Simulation summary

## TiMo3Al2C2 [P3m1]
DFT (LDA) results
remark: doubtful: the k-mesh, or the interpolation on it, may be too coarse
density of states within about 0.2 eV of the Fermi energy: 0.367 states/eV per atom

## PdCoOS [R3m]
DFT (PBE) results
remark: doubtful
density of states within about 0.2 eV of the Fermi energy: 0.373 states/eV per atom